Computed values

[r²SCAN+rVV10 with HSE06 band edges] Cd3SeS2 (Fdd2), Se-on-Cd antisite (Se(Cd)), site multiplicity 16, Wyckoff letter b, coordinates 0.01, 0.08, 0.5: emission linewidth at 300 K for electron capture by the +1 charge state = 0.41 eV
[r²SCAN with HSE06 band edges] BiGaTeO6 (P312), vacancy on the Bi sublattice (V(Bi)): emission linewidth at 300 K for electron capture by the -2 charge state = 0.71 eV